Computed values

WSe2, sheet / rev-vdW-DF2 / minimum optical phonon frequency ω_min at the Γ point (imaginary modes negative) 170.0 cm^-1
B32 LiAl, (111) in-plane biaxial strain of -1% / MACE-MPA-0 (machine-learned potential) / strain energy 1.347 meV/atom / average in-plane stress (tensile positive) -1.381 GPa